{"compound": "monoclinic Sr2In2Sn3", "space_group": "C2/m", "method": "r2SCAN", "formation energy [eV/atom]": -0.49}
{"compound": "orthorhombic FeNi5", "space_group": "Cmmm", "method": "PBEsol", "average DOS within approximately ±0.4 eV of the Fermi level [states/eV per atom]": 1.037, "spin polarisation in the vicinity of the Fermi level [%]": -57.25, "maximum local spin moment [μ_B]": 2.764}
{"compound": "tetragonal HfTiGe", "space_group": "P4/mbm", "system": "1 + 1 superlattice", "method": "PBEsol", "remark": "doubtful: the average over energy may be far from the value at the Fermi level itself, and can even change the other way", "average DOS within approximately ±0.4 eV of the Fermi level [states/eV per atom]": 0.567}
{"compound": "orthorhombic FeNi4Pt", "space_group": "Amm2", "method": "PET-OMat-S (machine-learned potential)", "θD from elastic constants [K]": 415.3}